formula; symmetry; system; functional; theoretical VBM–CBM gap [eV]
Cr₇Ge; Pm3̄, cubic; -2% (111) biaxial strain; r2SCAN+SOC; 0.0
YLuN2; P-3m1; +2.4% biaxial strain in the (0001) plane, other dimensions held; HSE06; 1.0